clean TiO2 anatase (101), ordered monolayer of the carboxylic acid C5H10O2 (R-COOH → RCOO* + H*, R = butyl, H* on a surface anion), molecules packed at 5.17 per nm², 2 to a cell by rev-vdW-DF2 (remark: this kind of calculation missed its lab check; protons moved, so the layer isn't quite the equation's product) -> z_max(molecules) − z_max(uncoated surface), excluding H atoms 7.1 Å
bare monoclinic HfO2(001), ordered monolayer of the thiol C8H18S (R-SH → RS* + H*, R = octyl, H* on a surface anion), 3.79 molecules per nm², 1 per cell by rev-vdW-DF2 (remark: this kind of calculation missed its lab check) -> z_max(molecules) − z_max(uncoated surface), excluding H atoms 7.9 Å
bare TiN(100), ordered monolayer of the phosphonic acid C12H27O3P (R-PO(OH)2 → RPO3* + H2, R = dodecyl), 3.2 molecules per nm², 2 per cell by rev-vdW-DF2 (remark: this kind of calculation missed its lab check) -> z_max(molecules) − z_max(uncoated surface), excluding H atoms 12.1 Å
clean Ru(0001) single-crystal surface, ordered monolayer of the thiol C11H22S (R-SH → RS* + ½ H2, R = undec-10-enyl), molecules packed at 3.97 per nm², 1 to a cell by rev-vdW-DF2 (remark: this kind of calculation missed its lab check) -> z_max(molecules) − z_max(uncoated surface), excluding H atoms 11.5 Å
clean Mo(110) single-crystal surface, ordered monolayer of the carboxylic acid C13H23F3O2 (R-COOH → RCOO* + ½ H2, R = 12,12,12-trifluorododecyl), molecules packed at 4.09 per nm², 2 to a cell by rev-vdW-DF2 (remark: this kind of calculation missed its lab check; a carboxylate has bent over, and binds through its carbon too) -> z_max(molecules) − z_max(uncoated surface), excluding H atoms 14.2 Å
α-cristobalite SiO2(101) (4.9 single silanols/nm²), ordered monolayer of the silanetriol C4H12O3Si (O-H* + R-Si(OH)3 → O-Si(OH)2R* + H2O, R = butyl), molecules packed at 4.9 per nm², 2 to a cell by rev-vdW-DF2 (remark: this kind of calculation missed its lab check; the silanes aren't cross-linked) -> z_max(molecules) − z_max(uncoated surface), excluding H atoms 6.7 Å
clean W(110) single-crystal surface, ordered monolayer of the phosphonic acid C6H7O3P (R-PO(OH)2 → RPO3* + H2, R = phenyl), molecules packed at 4.04 per nm², 2 to a cell by rev-vdW-DF2 (remark: this kind of calculation missed its lab check) -> z_max(molecules) − z_max(uncoated surface), excluding H atoms 7.2 Å
bare monoclinic ZrO2(-111), ordered monolayer of the amine C12H27N (R-NH2 → RNH2*, R = dodecyl), 4.51 molecules per nm², 2 per cell by rev-vdW-DF2 (remark: this kind of calculation missed its lab check) -> z_max(molecules) − z_max(uncoated surface), excluding H atoms 13.3 Å
clean Cu(111) single-crystal surface, ordered monolayer of the phosphonic acid C4H11O3P (R-PO(OH)2 → RPO3* + H2, R = butyl), molecules packed at 5.21 per nm², 2 to a cell by rev-vdW-DF2 (remark: this kind of calculation missed its lab check; includes a rearrangement of the surface; without spin, though the layer may be magnetic) -> z_max(molecules) − z_max(uncoated surface), excluding H atoms 7.5 Å
clean (0001) facet of α-phase Al2O3, ordered monolayer of the amine C8H19N (R-NH2 → RNH2*, R = octyl), molecules packed at 5.11 per nm², 1 to a cell by rev-vdW-DF2 (remark: this kind of calculation missed its lab check) -> z_max(molecules) − z_max(uncoated surface), excluding H atoms 10.7 Å
clean Au(111) single-crystal surface, ordered monolayer of the thiol C4H10S (R-SH → RS* + ½ H2, R = butyl), molecules packed at 4.58 per nm², 1 to a cell by rev-vdW-DF2 (remark: this kind of calculation missed its lab check; without the metal adatoms that real thiolates bind; without the herringbone reconstruction) -> z_max(molecules) − z_max(uncoated surface), excluding H atoms 6.0 Å
WO3(001) (monoclinic, clean surface), ordered monolayer of the carboxylic acid C5H10O2 (R-COOH → RCOO* + H*, R = butyl, H* on a surface anion), molecules packed at 1.84 per nm², 1 to a cell by rev-vdW-DF2 (remark: this kind of calculation missed its lab check; protons moved, so the layer isn't quite the equation's product) -> z_max(molecules) − z_max(uncoated surface), excluding H atoms 2.3 Å